Simulation summary

Crystal, Symmetry, System, Theory, Result
GeIBr2, C2/m, at 1 GPa, HSE06+D3, maximum distance from Ge to its first-shell neighbors 2.483 Å; volume strain ε_V -13.70 %
orthorhombic TiPdGe (titanium palladium germanide), Pnma, at 10 GPa, r2SCAN, maximum distance from Ge to its first-shell neighbors 2.750 Å; volume strain ε_V -5.244 %
monoclinic ordered Sn0.5Ge0.5, C2/m, -2.4% biaxial strain in the (010) plane, r2SCAN, maximum distance from Ge to its first-shell neighbors 2.555 Å
Be2SnGePAs3, P1, at 1 GPa, HSE06, maximum distance from Ge to its first-shell neighbors 2.442 Å; volume strain ε_V -1.264 %
monoclinic ordered TiSi0.5Ge0.5, C2/m, -1% biaxial strain in the (100) plane, r2SCAN, maximum distance from Ge to its first-shell neighbors 3.119 Å
monoclinic copper germanium sulphide, -, -1% biaxial strain in the (100) plane, HSE06, maximum distance from Ge to its first-shell neighbors 2.317 Å
monoclinic ordered Sn0.5Ge0.5O, Pc, -0.5% biaxial strain in the (010) plane, r2SCAN+rVV10, maximum distance from Ge to its first-shell neighbors 1.938 Å; out-of-plane strain ε_⊥ for the (010) orientation 0.204 %
C54 titanium digermanide, Fddd, +2% uniaxial strain along [100], r2SCAN, maximum distance from Ge to its first-shell neighbors 2.961 Å; mean transverse normal strain -0.265 %
orthorhombic Co3GeNi3Si5, Pmm2, -1.5% biaxial strain in the (001) plane, PBEsol, maximum distance from Ge to its first-shell neighbors 2.821 Å; out-of-plane strain ε_⊥ for the (001) orientation 0.988 %
orthorhombic ordered WSi1.5Ge0.5, Amm2, -1.2% uniaxial strain along [100], r2SCAN, maximum distance from Ge to its first-shell neighbors 2.654 Å; mean transverse normal strain 0.167 %
monoclinic Ge2Pb2Si, Cm, +1% uniaxial strain along [100], r2SCAN, maximum distance from Ge to its first-shell neighbors 2.801 Å; mean transverse normal strain -0.245 %
orthorhombic C4H6N2Te2Ge, Pmmn, at 2 GPa, r2SCAN+D3(BJ), maximum distance from Ge to its first-shell neighbors 1.918 Å; volume strain ε_V -15.81 %
orthorhombic Ge2Nb2SiTi3Zr, Amm2, -, r2SCAN, maximum distance from Ge to its first-shell neighbors 2.812 Å
orthorhombic PdCo2PtGe2 (palladium cobalt platinum germanide), Amm2, at 3 GPa, PBEsol, maximum distance from Ge to its first-shell neighbors 2.914 Å; volume strain ε_V -1.544 %
ZrTi3Ge2, Fmm2, +1.6% uniaxial strain along [100], r2SCAN, maximum distance from Ge to its first-shell neighbors 2.764 Å; mean transverse normal strain -0.396 %
orthorhombic VCoGe (vanadium cobalt germanide), Pnma, +2% biaxial strain in the (100) plane, r2SCAN, maximum distance from Ge to its first-shell neighbors 2.619 Å; out-of-plane strain ε_⊥ for the (100) orientation -1.859 %